First-principles data

Task: estimate the r2SCAN+rVV10 result for BiCrBPTe$_{6}$ (#2).
Answer: formation energy -0.2 eV/atom

Q: What does r2SCANh give for NdSc(BH4)6 (Fm-3)?
A: The energy to give off H2 is 0.23 eV per molecule and the mass that the first step gives off as H2 is 2.45 %.

Task: estimate the r²SCAN result for Si$_{3}$B$_{4}$ (#2).
Answer: volume 13 Å³/atom

Q: What does r²SCAN give for BaPdSc$_{2}$O$_{6}$ (#2)?
A: The density is 5.25 g/cm³, the energy above competing phases is 79 meV/atom and the cohesive energy is 5.81 eV/atom.